Computed values

formula; space group; method; theoretical least direct gap slope with log volume [eV]; hydrostatic bulk modulus [GPa]
Mg2SnF6; P-31m, No. 162; DFT (r2SCAN); 4.42; 73.4